Ga$_{6}$AlSb$_{7}$ (#8) was studied in PET-OMat-S (machine-learned potential) (remark: without LO-TO splitting), where its highest zone-center phonon equals 309 cm-1.
Ni$_{3}$Al$_{4}$ (#12) was studied in r2SCAN+rVV10 (remark: doubtful: it includes the strain energy of another functional's geometry), where its formation energy equals -0.37 eV/atom.
MgIn3 (Pm-3m) was studied in PBE, where its density of states within about 0.2 eV of the Fermi level equals 0.375 states/eV per atom and its mean Fermi velocity equals 13.13 10⁵ m/s.
Within PBE, K$_{3}$SI (#146) is found to have an elastic constant C13 of 8.80 GPa, an elastic constant C33 of 14.62 GPa, an elastic constant C44 of 7.63 GPa, a Poisson's ratio (Hill average) of 0.287, a longitudinal speed of sound in a polycrystal of 2.864 km/s and a transverse speed of sound in a polycrystal of 1.566 km/s.